SG4 run on Pt₇In (Fm-3m), substitutional Cd impurity at the In site, sublattice concentration 1/8 (remark: doubtful) finished: substitution energy E_sub = 0.6 eV
r2SCAN meta-GGA run on Ca4NAsTe (Cmcm), P substituting for As, 1 in 4 finished: substitution energy E_sub = 0.3 eV
r2SCAN meta-GGA run on barium titanium oxide (C222₁), substitutional P impurity at the O site (site 3 of 5), sublattice concentration 1/18 finished: substitution energy E_sub = 7.0 eV
rMS-RPBEl run on In3Ga2AsSb4 (P1), Mg substituting for In (next to 1 As and 3 Sb), 1 in 9 (remark: doubtful: it includes the strain energy of another functional's geometry) finished: substitution energy E_sub = -0.1 eV
r2SCAN meta-GGA run on Ga₅Al₃P₈ (Cm), substitutional Ge impurity at the P site (site 4 of 8), sublattice concentration 1/16 finished: substitution energy E_sub = 2.0 eV
r²SCAN+rVV10 run on gamma-Sr₂GeSe₄, substitutional I impurity at the Se site (3-fold site), sublattice concentration 1/16 finished: substitution energy E_sub = 0.6 eV
PET-OMAD-S (machine-learned potential) run on Ge₅Si₃ (P-4m2), substitutional P impurity at the Ge site (site 3 of 3), sublattice concentration 1/20 finished: substitution energy E_sub = 0.3 eV
r2SCAN meta-GGA run on PtSi₃As₂ (P1), substitutional Ga impurity at the Si site (site 1 of 6), sublattice concentration 1/18 finished: substitution energy E_sub = 0.4 eV
DFT-LDA run on CaAg₂O₄ (I4₁/a), substitutional Cu impurity at the Ag site, sublattice concentration 1/8 (remark: doubtful: it includes the strain energy of another functional's geometry) finished: substitution energy E_sub = -1.0 eV
r²SCAN+SOC run on TiVRu (I4mm), substitutional Hf impurity at the Ti site, sublattice concentration 1/9 finished: substitution energy E_sub = 0.5 eV
r2SCAN meta-GGA run on stannite Cu2CdSiTe4 (I-42m), As substituting for Cd, 1 in 4 finished: substitution energy E_sub = 2.3 eV
r2SCAN meta-GGA run on InAl₇As₈ (Pmm2), substitutional Zn impurity at the In site, sublattice concentration 1/4 finished: substitution energy E_sub = 0.7 eV